First-principles data

Crystal  Symmetry  System  Functional  Remark  Average distance from the In site to its first coordination shell [Å]
InVAs₂I₂  #8  -  PBE+D3(BJ)  -  2.637
InBN₂  #156  -  rev-vdW-DF2  doubtful: the result may have an error that comes from the set-up or the analysis  2.250
InAlO3  R-3  on the lattice of GaAlO3  PBE  doubtful: the result may have an error that comes from the set-up or the analysis  2.126
Ni₃In₃Sn₂  #6  -  r²SCAN  -  3.158
In₃AlO₆  #8  -  PBEsol  -  2.125
tetraindium tritelluride (In₄Te₃)  #166  -  PBEsol  doubtful: the result may have an error that comes from the set-up or the analysis  3.084
InLiMoO₄  #8  -  PBEsol  -  3.055
In5AlN3Sb3  Pm  -  PBE  -  2.731